{"compound": "gas-phase reaction Hf(NMe2)3(NiPr2) → HfH(NMe2)3 + iPrN=CMe2", "method": "transition-state theory on ωB97M(2)//PBE0-D3(BJ)", "remark": "not checked against measurements; the saddle lies below the separated products", "log10 of the HPL rate constant k∞ in s⁻¹ at 200 °C": -4.7, "log10 of the HPL rate constant k∞ in s⁻¹ at 300 °C": -1.6, "log10 of the HPL rate constant k∞ in s⁻¹ at 400 °C": 0.6}
{"compound": "the gas-phase reaction BiH2(tBu) → BiH + isobutane", "method": "transition-state theory on ωB97M(2)//PBE0-D3(BJ)", "remark": "not checked against measurements; the products need a change of spin", "log10 of the HPL rate constant k∞ in s⁻¹ at 200 °C": -2.9, "log10 of the HPL rate constant k∞ in s⁻¹ at 300 °C": 0.0, "log10 of the HPL rate constant k∞ in s⁻¹ at 400 °C": 2.0}
{"compound": "gas-phase reaction GeMe3(iPr) → GeHMe3 + propene", "method": "transition-state theory on ωB97M(2)//PBE0-D3(BJ)", "remark": "not checked against measurements", "log10 of the HPL rate constant k∞ in s⁻¹ at 200 °C": -31.4, "log10 of the HPL rate constant k∞ in s⁻¹ at 300 °C": -23.6, "log10 of the HPL rate constant k∞ in s⁻¹ at 400 °C": -18.0}
{"compound": "the gas-phase reaction ZrCl3(NMe2) → ZrHCl3 + MeN=CH2", "method": "transition-state theory on CCSD(T)//PBE0-D3(BJ)", "remark": "not checked against measurements; the saddle lies below the separated products", "log10 of the HPL rate constant k∞ in s⁻¹ at 200 °C": -7.7, "log10 of the HPL rate constant k∞ in s⁻¹ at 300 °C": -4.0, "log10 of the HPL rate constant k∞ in s⁻¹ at 400 °C": -1.4}
{"compound": "gas-phase reaction InCl2(NiPr2) → InCl2(NHiPr) + propene", "method": "transition-state theory on CCSD(T)//PBE0-D3(BJ)", "remark": "not checked against measurements", "log10 of the HPL rate constant k∞ in s⁻¹ at 200 °C": -16.2, "log10 of the HPL rate constant k∞ in s⁻¹ at 300 °C": -11.0, "log10 of the HPL rate constant k∞ in s⁻¹ at 400 °C": -7.4}
{"compound": "gas-phase reaction Sr(NMe2)2 → SrH(NMe2) + MeN=CH2", "method": "transition-state theory on ωB97M(2)//PBE0-D3(BJ)", "remark": "not checked against measurements; the saddle lies below the separated products", "log10 of the HPL rate constant k∞ in s⁻¹ at 200 °C": 1.2, "log10 of the HPL rate constant k∞ in s⁻¹ at 300 °C": 4.4, "log10 of the HPL rate constant k∞ in s⁻¹ at 400 °C": 6.2}
{"compound": "gas-phase reaction ZnH(OEt) → Zn + EtOH", "method": "transition-state theory on PBE0-D3(BJ)", "remark": "not checked against measurements", "log10 of the HPL rate constant k∞ in s⁻¹ at 200 °C": -14.5, "log10 of the HPL rate constant k∞ in s⁻¹ at 300 °C": -9.6, "log10 of the HPL rate constant k∞ in s⁻¹ at 400 °C": -6.1}
{"compound": "the gas-phase reaction GaCl2(OtBu) → GaCl2(OH) + Me2C=CH2", "method": "transition-state theory on ωB97M(2)//PBE0-D3(BJ)", "remark": "not checked against measurements", "log10 of the HPL rate constant k∞ in s⁻¹ at 200 °C": -11.0, "log10 of the HPL rate constant k∞ in s⁻¹ at 300 °C": -6.5, "log10 of the HPL rate constant k∞ in s⁻¹ at 400 °C": -3.4}
{"compound": "gas-phase reaction SnMe3(OiPr) → SnMe3(OH) + propene", "method": "transition-state theory on ωB97M(2)//PBE0-D3(BJ)", "remark": "not checked against measurements", "log10 of the HPL rate constant k∞ in s⁻¹ at 200 °C": -14.8, "log10 of the HPL rate constant k∞ in s⁻¹ at 300 °C": -9.8, "log10 of the HPL rate constant k∞ in s⁻¹ at 400 °C": -6.3}
{"compound": "gas-phase reaction GaMe2(StBu) → GaMe2(SH) + Me2C=CH2", "method": "transition-state theory on ωB97M(2)//PBE0-D3(BJ)", "remark": "not checked against measurements", "log10 of the HPL rate constant k∞ in s⁻¹ at 200 °C": -13.1, "log10 of the HPL rate constant k∞ in s⁻¹ at 300 °C": -8.2, "log10 of the HPL rate constant k∞ in s⁻¹ at 400 °C": -4.8}
{"compound": "gas-phase reaction IrHCl2 → IrCl + HCl", "method": "transition-state theory on ωB97M-V//PBE0-D3(BJ)", "remark": "not checked against measurements; the saddle lies below the separated products; spin-orbit coupling is treated only roughly", "log10 of the HPL rate constant k∞ in s⁻¹ at 200 °C": -8.1, "log10 of the HPL rate constant k∞ in s⁻¹ at 300 °C": -3.9, "log10 of the HPL rate constant k∞ in s⁻¹ at 400 °C": -0.9}
{"compound": "gas-phase reaction As(iPr)3 → AsH(iPr)2 + propene", "method": "transition-state theory on PBE0-D3(BJ)", "remark": "not checked against measurements", "log10 of the HPL rate constant k∞ in s⁻¹ at 200 °C": -14.2, "log10 of the HPL rate constant k∞ in s⁻¹ at 300 °C": -9.3, "log10 of the HPL rate constant k∞ in s⁻¹ at 400 °C": -5.8}
{"compound": "gas-phase reaction Cu(OEt) → CuH + MeCHO", "method": "transition-state theory on ωB97M(2)//PBE0-D3(BJ)", "remark": "not checked against measurements", "log10 of the HPL rate constant k∞ in s⁻¹ at 200 °C": 1.6, "log10 of the HPL rate constant k∞ in s⁻¹ at 300 °C": 3.7, "log10 of the HPL rate constant k∞ in s⁻¹ at 400 °C": 5.1}
{"compound": "gas-phase reaction Sn(tBu)(NMe2)3 → SnH(tBu)(NMe2)2 + MeN=CH2", "method": "transition-state theory on ωB97M-V//PBE0-D3(BJ)", "remark": "not checked against measurements", "log10 of the HPL rate constant k∞ in s⁻¹ at 200 °C": -13.0, "log10 of the HPL rate constant k∞ in s⁻¹ at 300 °C": -8.4, "log10 of the HPL rate constant k∞ in s⁻¹ at 400 °C": -5.1}
{"compound": "gas-phase reaction SiH4 → SiH2 + H2", "method": "transition-state theory on PBE0-D3(BJ)", "remark": "not checked against measurements; the saddle lies below the separated products", "log10 of the HPL rate constant k∞ in s⁻¹ at 200 °C": -10.5, "log10 of the HPL rate constant k∞ in s⁻¹ at 300 °C": -6.1, "log10 of the HPL rate constant k∞ in s⁻¹ at 400 °C": -3.0}
{"compound": "gas-phase reaction TaCl4(NMe2) → TaHCl4 + MeN=CH2", "method": "transition-state theory on PBE0-D3(BJ)", "remark": "not checked against measurements; the saddle lies below the separated products", "log10 of the HPL rate constant k∞ in s⁻¹ at 200 °C": -8.1, "log10 of the HPL rate constant k∞ in s⁻¹ at 300 °C": -4.4, "log10 of the HPL rate constant k∞ in s⁻¹ at 400 °C": -1.8}
{"compound": "gas-phase reaction AlMe2(iPr) → AlHMe2 + propene", "method": "transition-state theory on ωB97M-V//PBE0-D3(BJ)", "remark": "not checked against measurements", "log10 of the HPL rate constant k∞ in s⁻¹ at 200 °C": -2.0, "log10 of the HPL rate constant k∞ in s⁻¹ at 300 °C": 0.6, "log10 of the HPL rate constant k∞ in s⁻¹ at 400 °C": 2.4}
{"compound": "gas-phase reaction In(OiPr)3 → In(OH)(OiPr)2 + propene", "method": "transition-state theory on PBE0-D3(BJ)", "remark": "not checked against measurements", "log10 of the HPL rate constant k∞ in s⁻¹ at 200 °C": -12.5, "log10 of the HPL rate constant k∞ in s⁻¹ at 300 °C": -7.7, "log10 of the HPL rate constant k∞ in s⁻¹ at 400 °C": -4.3}
{"compound": "gas-phase reaction In(NEtMe)3 → InH(NEtMe)2 + MeN=CHMe", "method": "transition-state theory on ωB97M(2)//PBE0-D3(BJ)", "remark": "not checked against measurements", "log10 of the HPL rate constant k∞ in s⁻¹ at 200 °C": -2.8, "log10 of the HPL rate constant k∞ in s⁻¹ at 300 °C": 0.0, "log10 of the HPL rate constant k∞ in s⁻¹ at 400 °C": 1.9}
{"compound": "the gas-phase reaction Ti(NMe2)3(OEt) → TiH(NMe2)3 + MeCHO", "method": "transition-state theory on ωB97M-V//PBE0-D3(BJ)", "remark": "not checked against measurements", "log10 of the HPL rate constant k∞ in s⁻¹ at 200 °C": -11.7, "log10 of the HPL rate constant k∞ in s⁻¹ at 300 °C": -7.4, "log10 of the HPL rate constant k∞ in s⁻¹ at 400 °C": -4.3}
{"compound": "gas-phase reaction SiH3(NMe2) → SiH(NMe2) + H2", "method": "transition-state theory on PBE0-D3(BJ)", "remark": "not checked against measurements", "log10 of the HPL rate constant k∞ in s⁻¹ at 200 °C": -13.4, "log10 of the HPL rate constant k∞ in s⁻¹ at 300 °C": -8.7, "log10 of the HPL rate constant k∞ in s⁻¹ at 400 °C": -5.4}
{"compound": "gas-phase reaction Si(NEtMe)(OMe)3 → SiH(OMe)3 + MeN=CHMe", "method": "transition-state theory on ωB97M(2)//PBE0-D3(BJ)", "remark": "not checked against measurements", "log10 of the HPL rate constant k∞ in s⁻¹ at 200 °C": -21.4, "log10 of the HPL rate constant k∞ in s⁻¹ at 300 °C": -15.3, "log10 of the HPL rate constant k∞ in s⁻¹ at 400 °C": -11.1}
{"compound": "the gas-phase reaction BiH2(NiPr2) → BiH + HNiPr2", "method": "transition-state theory on PBE0-D3(BJ)", "remark": "not checked against measurements; the products need a change of spin", "log10 of the HPL rate constant k∞ in s⁻¹ at 200 °C": -0.7, "log10 of the HPL rate constant k∞ in s⁻¹ at 300 °C": 1.8, "log10 of the HPL rate constant k∞ in s⁻¹ at 400 °C": 3.5}
{"compound": "the gas-phase reaction As(NEt2)3 → AsH(NEt2)2 + EtN=CHMe", "method": "transition-state theory on r2SCAN-D4//PBE0-D3(BJ)", "remark": "not checked against measurements", "log10 of the HPL rate constant k∞ in s⁻¹ at 200 °C": -17.8, "log10 of the HPL rate constant k∞ in s⁻¹ at 300 °C": -12.3, "log10 of the HPL rate constant k∞ in s⁻¹ at 400 °C": -8.5}